Simulation summary

Calculations on BaMgO2 in P3121 with GGA-PBEsol (remark: without LO-TO splitting) yield an ω_max(Γ) of 631 1/cm.
Calculations on Ni3Au2Bi in P-6m2 with HSE yield a lowest ω_opt(Γ) (< 0 if imaginary) of 33.02 1/cm.
With SevenNet-l3i5 (machine-learned potential), we obtain for AgLa2C3O9F in P-6m2 a G_Hill of 26.84 GPa, a modulus of elasticity (Hill average) of 73.38 GPa, an elastic stiffness constant C11 of 153.3 GPa, an elastic stiffness constant C12 of 85.22 GPa, an elastic stiffness constant C13 of 55.91 GPa and an elastic stiffness constant C33 of 133.8 GPa.
Calculations on Mg2MnHgTe4 in P3m1 with r²SCAN+rVV10 (remark: not the ground state) yield a hole effective mass (harmonic mean over directions) of 0.314 mₑ and a largest atomic spin magnetic moment of 4.575 μ_B.
With GGA-PBEsol, we obtain for Mg2BC2 in I4/mmm an E_form of 0.20 eV per atom.
Calculations on GaAl3N3P in P3m1 with rVV10 yield a calculated energy band gap of 0.00 eV.
With r²SCAN, we obtain for NiCu2Al4 in I4/mmm a crystal density of 5.050 g/cc, a mean distance to the closest neighbouring atom of 2.503 angstrom, a unit-cell edge length a of 5.747 angstrom, a lattice constant c of 5.849 angstrom and an avg. NN distance at the Ni site (8 neighbors) of 2.503 angstrom.
With PET-OMat-S+D3(BJ) (machine-learned potential), we obtain for Mg2CdZnTe4 in P-4m2 (remark: without LO-TO splitting) an ω_max(Γ) of 291 1/cm.